BLYP predicts that La2Pt4Ga3Si (space group No. 21) has a density of electronic states g(E) within roughly 0.4 eV on either side of the Fermi level of 0.534 states/eV per atom.
r2SCAN gives W on the Ti site in Zr2Ti3Ir (space group No. 166) (1 in 12) a density of electronic states g(E) within roughly 0.4 eV on either side of the Fermi level of 1.065 states/eV per atom.
HSE06 gives a neutral Sc interstitial in Mg2Sc3Hf (space group No. 123) (24-atom cell) a density of electronic states g(E) within roughly 0.4 eV on either side of the Fermi level of 0.761 states/eV per atom.
GAM predicts that a neutral vacant Al site (next to 8 Al and 4 Ta) in Ta2CuAl5 (space group No. 123) (32-atom cell) has a density of electronic states g(E) within roughly 0.4 eV on either side of the Fermi level of 0.670 states/eV per atom.
LDA gives In on the Sn site (site 6 of 6) in Sn6CGe5 (space group No. 1) (1 in 12) a density of electronic states g(E) within roughly 0.4 eV on either side of the Fermi level of 0.179 states/eV per atom.
r2SCAN gives Nb on the Mo site (next to 2 V and 6 W) in VW5Mo6 (space group No. 71) (1 in 12) a density of electronic states g(E) within roughly 0.4 eV on either side of the Fermi level of 0.458 states/eV per atom.
r2SCAN gives Ir15SbSi20 (space group No. 8) a density of electronic states g(E) within roughly 0.4 eV on either side of the Fermi level of 0.184 states/eV per atom.
PBEsol predicts that Sn5Ge8C (space group Cm) has a density of electronic states g(E) within roughly 0.4 eV on either side of the Fermi level of 0.117 states/eV per atom.
optPBE-vdW predicts that Nb on the Ga site in MAX-phase Ti2GaN (1 in 8) has a density of electronic states g(E) within roughly 0.4 eV on either side of the Fermi level of 0.519 states/eV per atom.
r²SCAN+SOC predicts that Nb substituting for Ir in Ir (space group I4/mmm) (1 in 36) has a density of electronic states g(E) within roughly 0.4 eV on either side of the Fermi level of 0.882 states/eV per atom.
OFR2 predicts that Sb on the Cu site in Pt2CuAl (space group No. 123) (1 in 8) has a density of electronic states g(E) within roughly 0.4 eV on either side of the Fermi level of 0.284 states/eV per atom.
LDA predicts that VNbMo2O10 (space group No. 99) has a density of electronic states g(E) within roughly 0.4 eV on either side of the Fermi level of 0.295 states/eV per atom, a spin polarisation of the electronic states near the Fermi level of -0.27 % and a max. atomic spin moment ms of 0.471 Bohr magnetons.